{"compound": "Ba3As14", "space_group": "P21/c", "system": "O on As's site, site 4e at 0.39 0.56 0.82", "method": "r2SCAN+rVV10 with HSE06 band edges", "unpaired electrons (charge +1)": 0.00, "unpaired electrons (charge 0)": 1, "unpaired electrons (charge -1)": 0.00}
{"compound": "Sr3In2P4", "space_group": "Pnnm", "system": "V on In's site", "method": "r2SCAN+rVV10 with HSE06 band edges", "unpaired electrons (charge +2)": 0.00, "unpaired electrons (charge +1)": 1, "unpaired electrons (charge 0)": 2, "unpaired electrons (charge -1)": 3}
{"compound": "rooseveltite (BiAsO4)", "system": "Si_As defect", "method": "r2SCAN with HSE06 band edges", "remark": "further charges may be stable", "unpaired electrons (charge 0)": 1, "unpaired electrons (charge -1)": 0.00}
{"compound": "Rb2PtCl6", "space_group": "Fm-3m", "system": "O_Cl defect", "method": "r2SCAN+rVV10 with HSE06 band edges", "unpaired electrons (charge +1)": 2, "unpaired electrons (charge 0)": 1, "unpaired electrons (charge -1)": 0.00}
{"compound": "MgHg2CdTe4", "space_group": "I-42m", "system": "Co_Mg defect", "method": "r2SCAN+rVV10 with HSE06 band edges", "unpaired electrons (charge 0)": 3}
{"compound": "rhombohedral GeTe", "system": "Mn_i defect", "method": "r2SCAN+rVV10 with HSE06 band edges", "remark": "further charges may be stable", "unpaired electrons (charge +2)": 5, "unpaired electrons (charge +1)": 4}
{"compound": "UO2Cl2", "space_group": "Pnma", "system": "substitutional vanadium impurity at the U site", "method": "r2SCAN with HSE06 band edges", "unpaired electrons (charge +1)": 0.00, "unpaired electrons (charge 0)": 1, "unpaired electrons (charge -1)": 0.00}
{"compound": "CsNbB2O6", "space_group": "Pmn21", "system": "B vacancy", "method": "r2SCAN with HSE06 band edges", "unpaired electrons (charge +3)": 2, "unpaired electrons (charge +2)": 1, "unpaired electrons (charge +1)": 0.00, "unpaired electrons (charge -1)": 0.00, "unpaired electrons (charge -3)": 0.00}